At the r2SCAN+U level, SnNiTeO₆ (space group No. 163) (600 K) shows an intragranular κ_lat along the a axis (grain size 100 nm) of 6.7 W/mK, a b-axis κ_ph within one 100 nm crystallite of 6.7 W/mK and a lattice contribution to the thermal conductivity along c within one grain of size 100 nm of 7.3 W/mK.

At the r2SCAN level, Sn₂Be₂AsP₃ (space group No. 5) (600 K) shows an intragranular κ_lat along the a axis (grain size 100 nm) of 4.9 W/mK, a b-axis κ_ph within one 100 nm crystallite of 5.1 W/mK and a lattice contribution to the thermal conductivity along c within one grain of size 100 nm of 5.2 W/mK.

According to r2SCAN+U, MgCo2V2O8 (space group C2/m) (at 600 K) has an intragranular κ_lat along the a axis (grain size 100 nm) of 3.0 W/mK, a b-axis κ_ph within one 100 nm crystallite of 2.9 W/mK and a lattice contribution to the thermal conductivity along c within one grain of size 100 nm of 3.2 W/mK.

According to r2SCAN, AlInSr₂O₅ (space group No. 36) (600 K) has an intragranular κ_lat along the a axis (grain size 100 nm) of 3.7 W/mK, a b-axis κ_ph within one 100 nm crystallite of 1.3 W/mK and a lattice contribution to the thermal conductivity along c within one grain of size 100 nm of 1.5 W/mK.

At the r2SCAN level, α-Tb₂S₃ (600 K) shows an intragranular κ_lat along the a axis (grain size 100 nm) of 1.3 W/mK, a b-axis κ_ph within one 100 nm crystallite of 1.9 W/mK and a lattice contribution to the thermal conductivity along c within one grain of size 100 nm of 1.2 W/mK.

According to r2SCAN+rVV10, Cd2TeSe (space group R3m) (at 300 K) has an intragranular κ_lat along the a axis (grain size 100 nm) of 2.1 W/mK, a b-axis κ_ph within one 100 nm crystallite of 2.1 W/mK and a lattice contribution to the thermal conductivity along c within one grain of size 100 nm of 1.7 W/mK.

According to r2SCAN, Ag2BeGeO4 (space group I-4) (at 300 K) has an intragranular κ_lat along the a axis (grain size 100 nm) of 1.7 W/mK, a b-axis κ_ph within one 100 nm crystallite of 1.7 W/mK and a lattice contribution to the thermal conductivity along c within one grain of size 100 nm of 1.1 W/mK.

At the r2SCAN level, AlZnON (space group No. 26) (600 K) shows an intragranular κ_lat along the a axis (grain size 100 nm) of 9.6 W/mK, a b-axis κ_ph within one 100 nm crystallite of 5.0 W/mK and a lattice contribution to the thermal conductivity along c within one grain of size 100 nm of 5.8 W/mK.

According to r2SCAN+rVV10, Sr6Te3SeS2 (space group C2/m) (at 300 K) has an intragranular κ_lat along the a axis (grain size 100 nm) of 2.8 W/mK, a b-axis κ_ph within one 100 nm crystallite of 2.6 W/mK and a lattice contribution to the thermal conductivity along c within one grain of size 100 nm of 3.1 W/mK.

According to r2SCAN+rVV10, alpha-La₂S₃ (300 K) has an intragranular κ_lat along the a axis (grain size 100 nm) of 1.9 W/mK, a b-axis κ_ph within one 100 nm crystallite of 2.9 W/mK and a lattice contribution to the thermal conductivity along c within one grain of size 100 nm of 1.6 W/mK.

At the r2SCAN level, CdMg₅O₆ (space group No. 12) (600 K) shows an intragranular κ_lat along the a axis (grain size 100 nm) of 3.7 W/mK, a b-axis κ_ph within one 100 nm crystallite of 3.1 W/mK and a lattice contribution to the thermal conductivity along c within one grain of size 100 nm of 3.9 W/mK.

According to r2SCAN+rVV10, Hf₂Se₃S (space group No. 31) (600 K) has an intragranular κ_lat along the a axis (grain size 100 nm) of 3.5 W/mK, a b-axis κ_ph within one 100 nm crystallite of 3.0 W/mK and a lattice contribution to the thermal conductivity along c within one grain of size 100 nm of 0.48 W/mK.

At the r2SCAN+U level, Mn2GeO4 (space group Pbam) (at 600 K) shows an intragranular κ_lat along the a axis (grain size 100 nm) of 3.2 W/mK, a b-axis κ_ph within one 100 nm crystallite of 3.0 W/mK and a lattice contribution to the thermal conductivity along c within one grain of size 100 nm of 5.2 W/mK.

According to r2SCAN, ZnP₃ (space group No. 59) (300 K) (remark: metallic, and in good metals electrons carry most of the heat; the lattice part leaves out scattering by electrons, so may be too high) has an intragranular κ_lat along the a axis (grain size 100 nm) of 7.8 W/mK, a b-axis κ_ph within one 100 nm crystallite of 6.8 W/mK and a lattice contribution to the thermal conductivity along c within one grain of size 100 nm of 5.5 W/mK.

According to r2SCAN, monazite-type LaAsO4 (space group P21/c) (at 600 K) has an intragranular κ_lat along the a axis (grain size 100 nm) of 1.7 W/mK, a b-axis κ_ph within one 100 nm crystallite of 1.4 W/mK and a lattice contribution to the thermal conductivity along c within one grain of size 100 nm of 1.6 W/mK.

At the r2SCAN level, In₂MgCu₂S₅ (space group No. 8) (300 K) shows an intragranular κ_lat along the a axis (grain size 100 nm) of 2.1 W/mK, a b-axis κ_ph within one 100 nm crystallite of 3.4 W/mK and a lattice contribution to the thermal conductivity along c within one grain of size 100 nm of 2.1 W/mK.